RPBE//r2SCAN+rVV10 gives the reaction NH3(g) → NH2* + H* (dissociative adsorption) at the two atoms of one dimer (bare As and bare As) on bare (001) face of GaAs with the β-type centered (4×4) reconstruction (at the center dimer of a dimer block, 1.28 nm² supercell) (remark: not checked against measurements; other bonds change too) a reaction energy (from the separated reactants to the product) of 1.94 eV.
RPBE//rev-vdW-DF2 predicts that the surface reaction HCOOH_ads → COOH_ads + H_ads on Ir(111) with 2.9 × 10¹⁴ cm⁻² of preadsorbed CH2CHCH2 (in-plane cell area 1.03 nm²) (remark: not checked against measurements) has a reaction energy (each species adsorbed separately) of -0.38 eV.
RPBE//rev-vdW-DF2 gives the HCHO* → HCO* + H* step on an Ru(0001) slab with 3.1 Me-amd per nm² already adsorbed (1.59 nm² cell, Me-amd: N,N'-dimethylacetamidinate) (remark: not checked against measurements; an adsorbed state may be short-lived) a reaction energy (each species adsorbed separately) of -0.01 eV.
r2SCAN+rVV10 predicts that the reaction Hf-O + HBr → Hf-Br + H-O of one molecule with one Hf-O bond in amorphous Hf2Si2O5N2 (at one 2.02 Å bond picked for a low transition state, with the attacked Hf bonded to 3 O and 2 N, and the leaving O to 1 Si and 1 Hf at an angle of 104° to the bond) (remark: this method missed its lab check on reaction energies; a learned potential made the glass; the search is unsure in glasses with a metal; the attacked bond doesn't fully break) has a reaction energy (from the free gas and the empty glass, negative if favourable) of 0.10 eV.
r2SCAN on r2SCAN+rVV10 geometries predicts that the reaction Si-O + HCl → Si-Cl + H-O of one molecule with one Si-O bond in glassy Si4O5N2 (site selected as typical, Si–O distance 1.62 Å, first shell of 3 O and 1 N for the attacked Si and 2 Si for the leaving O, Si–O–Si = 124°) (remark: the same calculation in r2SCAN+rVV10 missed its lab check on reaction energies; a learned potential made the glass; the attacked bond doesn't fully break) has a reaction energy (from the free gas and the empty glass, negative if favourable) of 1.87 eV.
r2SCAN+rVV10//rev-vdW-DF2 gives Si3H8* dissociation to SiH3SiH2SiH2* + H* on the (10-12) face of Si-terminated NbSi2 carrying 7.8 CH3 per nm² (in-plane cell area 1.53 nm²) (remark: not checked against measurements; the surface itself rearranges; it may split as it lands; an adsorbed state may be short-lived; may include a further rebuilding of the surface) a reaction energy (each species adsorbed separately) of -0.31 eV.
optB88-vdW//rev-vdW-DF2 gives the surface reaction CH3OH_ads → CH2OH_ads + H_ads on Mo(321) with 2.7 × 10¹⁴ cm⁻² of preadsorbed CH2CHCH2 (in-plane cell area 1.11 nm²) (remark: not checked against measurements) a reaction energy (each species adsorbed separately) of -0.45 eV.
optB88-vdW//rev-vdW-DF2 gives the dissociation of adsorbed CH2CNH into adsorbed CH2CN and H on the Co/Si-terminated CoSi2(110) surface (remark: not checked against measurements) a reaction energy (each species adsorbed separately) of 0.48 eV.
r2SCAN+rVV10 predicts that the reaction Sn-O + H2O → Sn-OH + H-O of one molecule with one Sn-O bond in glassy SnO2 (one bond selected for low E_product, r = 1.97 Å, θ(Sn–O–Sn) = 142°, nearest neighbors of attacked Sn: 5 O, of leaving O: 2 Sn) (remark: this method missed its lab check on reaction energies; a learned potential made the glass; other bonds change too; the search is unsure in glasses with a metal; the attacked bond doesn't fully break) has a reaction energy (from the free gas and the empty glass, negative if favourable) of -1.64 eV.
RPBE//rev-vdW-DF2 gives the reaction AlH(Me-amd)* → Al(Me-amd)* + H* on Al/Cu-terminated η2-CuAl(001) (axes b < c < a) (Me-amd: N,N'-dimethylacetamidinate) (remark: this method puts whole depositions too far uphill) a reaction energy (each species adsorbed separately) of 0.78 eV.
r2SCAN+rVV10 predicts that the reaction O-H* + O-VO(OiPr)2* → (O)2VO(OiPr)* + iPrOH (later ligand exchange; following O-H* + VO(OiPr)3 → O-VO(OiPr)2* + iPrOH; the grafted V is bonded to one O of the surface) on OH-terminated amorphous SiO2 (4.1 OH/nm²) (A = 1.45 nm² per surface cell) (remark: not checked against measurements; one patch of a glass that a learned potential made) has a reaction energy (to the separated products) of 1.17 eV, a reaction energy (to the adsorbed products, before desorption) of 0.45 eV and a desorption energy of the gaseous product of 0.71 eV.
rev-vdW-DF2//r2SCAN+rVV10 predicts that the etch step (*O)SiF3 + HF(g) + HF(g) → *OH + HF(g) + SiF4(g) (HF breaking the last Si-O back bond, with a second HF as the proton's relay; once the site has reacted with 2 HF; the site also has a dative bond to *NH2) on amorphous Si2N2O terminated with 1.7 NH2, 3.4 OH and 3.4 NH groups per nm² (reactive Si, pre-reaction bond lengths F 1.64, F 1.64, F 1.67, N 1.75, O 1.77 Å, 1.77 Å bond broken, 1.18 nm² supercell) (remark: not checked against measurements; one patch of a glass that a learned potential made; one site of one small amorphous model; the reference surface relaxed to a lower form; the surface is metastable, as it has a lower form) has a reaction energy (from the separated reactants to the separated products, at the best site found) of -0.45 eV.
RPBE//rev-vdW-DF2 predicts that the reaction Al(Me-amd)I* → AlI* + Me-amd* on Al-terminated NiAl(100) (Me-amd: N,N'-dimethylacetamidinate) (remark: this method puts whole depositions too far uphill) has a reaction energy (each species adsorbed separately) of -0.39 eV.
r2SCAN+rVV10//rev-vdW-DF2 gives the reaction Al(C2H5)(Cp)* → Al(C2H5)* + (Cp)* on Al/Sc-terminated Al3Sc(111) (remark: this method puts whole depositions too far uphill) a reaction energy (each species adsorbed separately) of -0.97 eV.
PBE0-D3(BJ) on r2SCAN+rVV10 geometries gives the reaction Nb-O + HF → Nb-F + H-O of one molecule with one Nb-O bond in glassy Nb2O5 (for one representative 1.83 Å Nb–O bond, attacked Nb coordinated by 5 O, leaving O by 2 Nb, Nb–O–Nb angle 136°) (remark: the same calculation in r2SCAN+rVV10 missed its lab check on reaction energies; a learned potential made the glass; other bonds change too; the search is unsure in glasses with a metal; the attacked bond doesn't fully break) a reaction energy (from the free gas and the empty glass, negative if favourable) of -0.17 eV.
r2SCAN+rVV10 gives the reaction Zr-O + HBr → Zr-Br + H-O of one molecule with one Zr-O bond in amorphous ZrO2 (mean over 3 typical bonds) (remark: this method missed its lab check on reaction energies; a learned potential made the glass; the search is unsure in glasses with a metal; many such bonds gave no path; at some sites the attacked bond doesn't fully break; at some sites it includes a lasting rearrangement of the glass) a reaction energy (from the free gas and the empty glass, negative if favourable) of 1.83 eV.
RPBE//rev-vdW-DF2 gives the dissociation of adsorbed Si2H6 into adsorbed SiH3SiH2 and adsorbed H on the Si-terminated (011) surface of PtSi (b < a < c setting) precovered with 15.8 Si per nm² (in-plane cell area 1.58 nm²) (remark: not checked against measurements; the surface itself rearranges; the layer rearranges into a lower form than its reference; an adsorbed state may be short-lived; the search may have missed a lower arrangement of the layer) a reaction energy (each species adsorbed separately) of -1.12 eV.
rev-vdW-DF2 gives the reaction Ti(CH3CH(CH3)O)4* → Ti(CH3CH(CH2)O)(CH3CH(CH3)O)3* + H* on Si/Ti-terminated C54-TiSi2(131) (axes a < b < c) (remark: this method puts whole depositions too far uphill) a reaction energy (each species adsorbed separately) of 0.16 eV.
r2SCAN+rVV10//rev-vdW-DF2 predicts that the elementary step SiH3Cl* → SiH3* + Cl* on the Ni/Si-terminated NiSi(111) surface precovered by 1.9 Me-amd nm⁻² (1.54 nm² cell, Me-amd: N,N'-dimethylacetamidinate) (remark: not checked against measurements; an adsorbed state may be short-lived; the layer rearranges into a higher form than its reference, and a lower one may exist; the search may have missed a lower arrangement of the layer) has a reaction energy (each species adsorbed separately) of -0.84 eV.
HSE06-D3(BJ)//r2SCAN+rVV10 gives the etch step (*Si)(*SiH)SiH2 → the surface without it + SiH2(g) (SiH2 leaving; once the site has reacted with 1 H2) on (110) surface of silicon with every outermost atom terminated by a single hydrogen atom (simulation cell of 1.25 nm²) (remark: r2SCAN+rVV10 missed its lab check on desorption) a reaction energy (to the separated products) of 3.55 eV.
r2SCAN on r2SCAN+rVV10 geometries predicts that the reaction Si-O + H2 → Si-H + H-O of one molecule with one Si-O bond in glassy MgSiO3 (single typical site, bond length 1.73 Å, target Si coordination: 4 O, leaving O coordination: 2 Si and 1 Mg, angles to the bond at O: 94°, 158°) (remark: the same calculation in r2SCAN+rVV10 missed its lab check on reaction energies; a learned potential made the glass; other bonds change too; the search is unsure in glasses with a metal) has a reaction energy (from the free gas and the empty glass, negative if favourable) of 1.86 eV.
rev-vdW-DF2 gives HCOOH* → HCOO* + H* on Pt(111) (remark: not checked against measurements) a reaction energy (each species adsorbed separately) of -0.11 eV.
rev-vdW-DF2 gives the reaction Al(CH3CH(CH2)CH3)F2* → AlF2* + CH3CH(CH2)CH3* on Al-terminated Ni2Al3(10-11) (remark: this method puts whole depositions too far uphill) a reaction energy (each species adsorbed separately) of 0.30 eV.
RPBE//rev-vdW-DF2 predicts that the surface step MoCl4* + SiH3* → MoCl3* + SiH3Cl* on the silicon-terminated (110) face of Mo5Si3 (remark: this method puts whole depositions too far uphill; a bond is so stretched that an adsorbate may be little more than its pieces) has a reaction energy (each species adsorbed separately) of -0.62 eV.
rev-vdW-DF2//r2SCAN+rVV10 gives the reaction C(CH3)3* → H* + CH2C(CH3)2(g) (β-hydride elimination; the group's β H atom goes to a surface Sb atom that is bonded to its site) at two bonded surface atoms (Al-C(CH3)3 and bare Sb) on otherwise clean AlSb(110) (1.61 nm² cell) (remark: not checked against measurements) a reaction energy (to the separated products) of 1.54 eV, a reaction energy (to the adsorbed products, before desorption) of 1.31 eV and a desorption energy of the gaseous product of 0.23 eV.
r2SCAN on r2SCAN+rVV10 geometries gives the reaction Si-O + H2S → Si-SH + H-O of one molecule with one Si-O bond in amorphous SiO2 with one OH group to six Si (modelled as Si36O75H6) (at one 1.61 Å bond picked for a low transition state, with the attacked Si bonded to 4 O, and the leaving O to 2 Si at an angle of 140° to the bond) (remark: the same calculation in r2SCAN+rVV10 missed its lab check on reaction energies; the glass is a bond-switching model) a reaction energy (from the free gas and the empty glass, negative if favourable) of 0.95 eV.
optB88-vdW//rev-vdW-DF2 predicts that HCOOH* → HCO* + OH* over Rh(211) precovered with acetylacetonate at 1.7 nm⁻² (1.78 nm² cell, acac: acetylacetonate) (remark: not checked against measurements) has a reaction energy (each species adsorbed separately) of -0.58 eV.
HSE06-D3(BJ)//r2SCAN+rVV10 predicts that the etch step CH2F2(g) → CH2 (on 1 Si) + 2 F (each on 1 Si) (CH2F2 breaking its C-F bond) on bare 4H-SiC (11-20) slab (surface area of 1.07 nm² per cell) (remark: not checked against measurements; its electronic state is in doubt) has a reaction energy (from the separated reactants to the product) of -3.19 eV.
r2SCAN on r2SCAN+rVV10 geometries predicts that the reaction Si-O + H2S → Si-SH + H-O of one molecule with one Si-O bond in PSG with a cation fraction P/(P + Si) of 1/9 (model Si32P4O74) (one bond selected for low E_product, r = 1.63 Å, θ(Si–O–Si) = 137°, nearest neighbors of attacked Si: 4 O, of leaving O: 2 Si) (remark: the same calculation in r2SCAN+rVV10 missed its lab check on reaction energies; the glass is a bond-switching model) has a reaction energy (from the free gas and the empty glass, negative if favourable) of 0.38 eV.
rev-vdW-DF2//r2SCAN+rVV10 gives the etch step *RuF4 + *F → RuF5(g) (the Ru is an adatom, and takes F from the terrace) on RuAl(110) at a terrace F density of 9.0 per nm² (surface area of 1.00 nm² per cell) (remark: not checked against measurements; includes a rearrangement of the surface; its electronic state is in doubt; other bonds change too; r2SCAN+rVV10's magnetism here may be an artefact; the initial surface has a lower form) a reaction energy (to the adsorbed products, before desorption) of -1.21 eV.
r2SCAN+rVV10 predicts that the reaction In-O + HBr → In-Br + H-O of one molecule with one In-O bond in glassy In2O3 (one representative scissile bond (2.23 Å), attacked In centre bound to 6 O, leaving-group O bound to 4 In at 101°, 103° and 114° to the scissile bond) (remark: this method missed its lab check on reaction energies; a learned potential made the glass; other bonds change too; the search is unsure in glasses with a metal; the molecule falls apart with no barrier; the attacked bond doesn't fully break; the gap nearly closes, so one determinant may be unreliable) has a reaction energy (from the free gas and the empty glass, negative if favourable) of 1.53 eV.
rev-vdW-DF2//r2SCAN+rVV10 predicts that the reaction O-H* + GaCl3 → O-GaCl2* + HCl (first ligand exchange) on a-InGaZnO4 at a surface coverage of 6.9 OH/nm² (in-plane supercell area of 1.16 nm²) (remark: not checked against measurements; one patch of a glass that a learned potential made) has a reaction energy (from the separated reactants to the separated products) of -0.71 eV, a reaction energy (from the separated reactants to the separated products, at the best site found) of -0.83 eV, a reaction energy (from the separated reactants to the adsorbed products, before desorption) of -1.07 eV and a desorption energy of the gaseous product of 0.37 eV.